Calculated properties

formula & space group & case & theory & result \\
\hline
LiCsTeCl6(11-20) & P312, trigonal & slab thickness = 9.9 Å & PBEsol & surface formation energy 0.2 J m⁻² \\
Ti2PdN & R-3m & (11-20) surface, 5.9 Å film & PBEsol & workfunction 3.5 eV \\